First-principles data

* reconstructed variant of OH-bearing amorphous SiO2, recoil ejection of Si from the surface, kick along the outward normal to the Si atom and not to its ligands, which has 4 Si-O bonds to the surface or its ligands and lies 2.57 Å below the highest atom, 1.45 nm² cell at 0 K: r2SCAN (remark: a learned potential made the glass) mean length of its Si-O bonds to the surface or its ligands (before the kick) 1.62 Å, Bader partial charge on the recoil silicon atom before it is kicked 3.23 e, pre-recoil average Bader net charge of the oxygen atoms bonded to it -1.57 e